Compound  Symmetry  System  Functional  Cleaving energy [J m⁻²]
monoclinic ZrSn2S3Se3  Cm  freestanding sheet, 2L  MACE-MPA-0+D3(BJ) (machine-learned potential)  0.40
rhombohedral ordered Sn0.25Ge0.75I2  R-3m  freestanding sheet, 1-layer-thick film  rVV10  0.26
GeTe3S  Cm  sheet, 2 layers  rev-vdW-DF2  0.37
CdH2O2  P-3m1  sheet, 3 layers  optB88-vdW  0.62